Calculated properties

LaPt₂B (P6₂22, #180) by PBEsol+SOC -> ρ(300 K) 61.0 μΩ·cm
Ho₃Au₃Sb₄ (I4̄3d, #220), for T = 300 K by r²SCAN -> frequency at 50% cumulative lattice thermal conductivity for 100 nm grains 32 cm^-1, frequency at 90% cumulative lattice thermal conductivity for 100 nm grains 89 cm^-1
HfNb15 (Pm-3m) by r²SCAN -> TCR at 300 K 0.35 % per K, volume resistivity at 77 K 6.7 μΩ·cm, resistivity of a 8 nm nanowire along the most favorable of the three axes at 300 K 42 μΩ·cm, current-weighted MFP at 300 K 1.6 nm, Drude scattering time τ at 300 K 2.4 fs, electronic thermal conductivity κe at 300 K estimated using the Wiedemann-Franz law 21 W/(m·K)
CuZnPtO4 (Imma) by r2SCAN and HSE06 -> highest polar LO phonon frequency 668 cm^-1
MgAl₂GeN₄ (I4̄2m, #121), for T = 300 K by r²SCAN -> grain-interior phonon thermal conductivity parallel to a at 100 nm grain size 36 W/(m·K), b-axis lattice thermal conductivity of a single 100 nm grain 36 W/(m·K), lattice thermal conductivity along the c axis within a single 100 nm grain 32 W/(m·K)
GeAs₄Se₇ (P3̄m1, #164) by r2SCAN and r2SCAN+rVV10 (remark: has imaginary modes) -> high-frequency dielectric constant 30.5, refractive index n 5.53, double refraction 1.886, reflectance in the transparent region below the gap 0.481, αel 59.5 Å³ per formula unit, highest polar LO phonon frequency 238 cm^-1
Na3SrB5O10 (P-1) by r²SCAN -> frequency ω of the strongest infrared-active mode 1237 cm^-1, integrated intensity of the strongest infrared absorption band 2267 km/mol, total infrared intensity 12628 km/mol, highest polar LO phonon frequency 1521 cm^-1
Sr₅Si₃ (I4/mcm, #140), n-type carriers by HSE06+SOC -> thermopower S with 1e+18 carriers/cm³ at 900 K 1 μV K⁻¹, thermopower S with 1e+19 carriers/cm³ at 900 K 0 μV K⁻¹, thermopower S with 1e+20 carriers/cm³ at 900 K -13 μV K⁻¹, thermopower S with 1e+21 carriers/cm³ at 900 K -61 μV K⁻¹
Bi₂(CO₃)₃ (dibismuth tricarbonate) (I2₁3, #199) by r²SCAN -> ΔHf -1.43 eV/atom
CsSnPS₄ (Pnma, #62), n-type carriers by HSE06+SOC -> thermopower S with 1e+18 carriers/cm³ at 900 K -709 μV K⁻¹, thermopower S with 1e+19 carriers/cm³ at 900 K -510 μV K⁻¹, thermopower S with 1e+20 carriers/cm³ at 900 K -312 μV K⁻¹, thermopower S with 1e+21 carriers/cm³ at 900 K -116 μV K⁻¹
ScNbSi₂O₈ (I4̄m2, #119), for T = 600 K by r²SCAN -> median heat-carrier MFP 16 nm, median group velocity vg of the heat carriers 4.5 km/s, median lifetime of heat-carrying phonons 3.1 ps
wurtzite InSb (P63mc), at 600 K by r2SCAN+rVV10 -> median heat-carrier MFP 62 nm, median group velocity vg of the heat carriers 1.8 km/s, median lifetime of heat-carrying phonons 25 ps
Li₄(O₂)₉ (P2₁/c, #14) by r²SCAN -> phonon contribution to the Helmholtz free energy (T = 50 K) 62 meV/atom, phonon contribution to the Helmholtz free energy (T = 100 K) 57 meV/atom, phonon contribution to the Helmholtz free energy (T = 200 K) 36 meV/atom, phonon contribution to the Helmholtz free energy (T = 298 K) 7 meV/atom, phonon contribution to the Helmholtz free energy (T = 600 K) -120 meV/atom, phonon contribution to the Helmholtz free energy (T = 1000 K) -343 meV/atom
RbPd2O3 (R-3m) by r²SCAN (remark: without LO-TO splitting) -> highest optical phonon frequency at Γ 549 cm^-1
C₂₆H₂₀CoN₁₀S₂ (C2/m, #12) by r2SCAN+rVV10 -> average on-site force constant of Co 163 N/m, average on-site force constant of C 808 N/m, average on-site force constant of N 700 N/m, average on-site force constant of H 230 N/m, average on-site force constant of S 213 N/m
ZnSe (zinc monoselenide) (P6₃mc, #186) by r²SCAN -> high-frequency dielectric constant 6.38, ε_ion 3.04, refractive index n 2.53, double refraction 0.002, reflectance in the transparent region below the gap 0.187, αel 6.97 Å³ per formula unit; vs measured: ZnSe (cubic, F-43m): refractive index = 2.6 (single crystal, at 633 nm); ZnSe (phase not stated): electronic permittivity = 5.9 (optical dielectric constant)